According to HSE06 on r2SCAN geometries, an O atom (neighbours Ga at 1.87 Å (which has 4 O), Zn at 1.97 Å (4 O), Zn at 2.18 Å (3 O), In at 2.18 Å (4 O); 2.68 Å from the defect) at an O vacancy holding one H (charge 0; as H on metal; the missing O was bonded to 1 In and 3 Zn; nearest metals Zn at 1.7 Å, Zn at 1.9 Å, Zn at 2.6 Å, In at 2.7 Å and Ga at 3.2 Å) in glassy InGaZnO4 (remark: a learned potential made the glass; this form is never the stable one in HSE06) has an atomic s spin population ρs in the PAW sphere of 0.008 electrons and a p-orbital spin population in the atom's PAW sphere of 0.057 electrons.